DFT results

B3LYP-D4/C-PCM run on the first intermediate in the aqueous cleavage of the Si-N bond of SiF3-N(SiH3)2 (a cluster model of silicon nitride) by HF, 2 further explicit waters, etchant at 1 mol/L, associative path; at this point: adduct finished: Si–N(leaving group) distance = 1.729 Å
HSE06 run on cubic diamond (carbon), magnesium–vacancy defect pair (MgC–VC), net spin 0 μB at charge 0 and 1 μB at charge -1, in a metastable form at charge -1 (remark: may be a broken-symmetry spin state; such values missed their lab check) finished: emission bandwidth at 0 K for hole capture by a center of charge -1 = 0.25 eV